Computed values

Within r2SCAN, ordered Sn0.5Si0.5O2 (Cmmm, orthorhombic) is found to have an enthalpy of formation of -2.27 eV/atom.
Within SOGGA, TaNb5 (P-3m1, trigonal) is found to have an enthalpy of formation of 0.00 eV/atom.
Within MS2, Sc4Ag2MgCu (Amm2, orthorhombic) (1/1 superlattice) (remark: doubtful: it includes the strain energy of another functional's geometry) is found to have an enthalpy of formation of -0.19 eV/atom.
Within SevenNet-0 (machine-learned potential), AuAlZn (P4/mmm) (4 + 4 superlattice) is found to have an enthalpy of formation of -0.31 eV/atom.
TaMoCu3Ni3 (P3m1, trigonal) (2/2 superlattice) was studied in PBEsol, where its enthalpy of formation equals 0.06 eV/atom.
Within r2SCAN, KRbCu2C4 (P4/mmm, tetragonal) (2/2 superlattice) is found to have an enthalpy of formation of 0.18 eV/atom.
HfZrAl (Amm2, orthorhombic) (1/1 superlattice) was studied in r2SCAN, where its enthalpy of formation equals -0.29 eV/atom.
Within HSE06, AuAlS2 (P3m1, trigonal) is found to have an enthalpy of formation of -0.66 eV/atom.
Mo2Cu3Ni3 (P-6m2, hexagonal) was studied in PBEsol, where its enthalpy of formation equals 0.19 eV/atom.
NbTiWCo (P4mm, tetragonal) was studied in r2SCAN, where its enthalpy of formation equals -0.04 eV/atom.
Within SCAN, BaAg2SbAs (I4mm) (1 + 1 superlattice) (remark: doubtful: it includes the strain energy of another functional's geometry) is found to have an enthalpy of formation of -0.55 eV/atom.
Within MACE-MPA-0 (machine-learned potential), Pd2NiPtSi2 (P2_1/m, monoclinic) (2/2 superlattice) is found to have an enthalpy of formation of -0.64 eV/atom.